bixbyite In2O3 [Ia-3, no. 206], pair made of a N dopant on an O site and a F dopant on an O site, in its lowest form at each charge; HSE06 (remark: the pair may not be bound; not checked against measurements); lowest diagonal component of the elastic dipole tensor in its principal axes, for charge state +2 and a Fermi level at the valence band edge (positive if it swells the crystal) 0.1 eV; intermediate principal value of the elastic dipole tensor (positive = expansive) for charge state +2, Fermi level at the VBM 4.8 eV; largest principal value of the elastic dipole tensor in charge state +2 with the Fermi level at the VBM (positive for lattice expansion) 12.5 eV
alpha-quartz SiO2 [P3221, no. 154], Na interstitial, in its lowest form at each charge; HSE06 (remark: not checked against measurements); lowest diagonal component of the elastic dipole tensor in its principal axes, for charge state +1 and a Fermi level at the valence band edge (positive if it swells the crystal) 0.0 eV; intermediate principal value of the elastic dipole tensor (positive = expansive) for charge state +1, Fermi level at the VBM 1.0 eV; largest principal value of the elastic dipole tensor in charge state +1 with the Fermi level at the VBM (positive for lattice expansion) 6.6 eV
tetragonal Hf1 O4 Si1 [I41/amd, no. 141], Ti dopant on a Hf site, in its lowest form at each charge; r²SCAN (remark: the supercell may bias an open shell's anisotropy; not checked against measurements); lowest diagonal component of the elastic dipole tensor in its principal axes, for charge state -1 and a Fermi level at the valence band edge (positive if it swells the crystal) -0.9 eV; intermediate principal value of the elastic dipole tensor (positive = expansive) for charge state -1, Fermi level at the VBM -0.8 eV; largest principal value of the elastic dipole tensor in charge state -1 with the Fermi level at the VBM (positive for lattice expansion) -0.8 eV
beta-Si3N4, pair made of a C dopant on a N site and a B dopant on a Si site, in its lowest form at each charge; HSE06 (remark: not checked against measurements); lowest eigenvalue of the elastic dipole tensor in charge state 0 (positive for lattice expansion) -25.0 eV; median of the three elastic dipole tensor eigenvalues for the defect with charge 0 (positive when the crystal tends to expand) -3.0 eV; largest eigenvalue of the defect force-dipole tensor at charge 0 (positive when the defect expands the lattice) -1.7 eV